First-principles data

Q: What does DFT-PBEsol give for Sc5Co4Pd (P4/mmm) ((001) plane strained biaxially by -3%) (remark: doubtful)?
A: The strain-induced change in total energy is 19.82 meV atom⁻¹.

Task: estimate the PET-OMAD-S (machine-learned potential) result for A15 Cr3Ge ((111) plane strained biaxially by -4.5%).
Answer: strain-induced change in total energy 72.20 meV atom⁻¹ and mean in-plane stress (negative in compression) -24.14 GPa